Computed values

TiTa₆W₅ (space group Immm) by EAM (force field) → lowest zone-center optical phonon frequency (negative if imaginary) 74.46 cm⁻¹
RhNiCuGa, (110)-oriented slab, around 8 Å in thickness by r2SCAN meta-GGA (remark: doubtful) → electronic density of states near the Fermi level (within about 0.2 eV) 0.701 states/eV per atom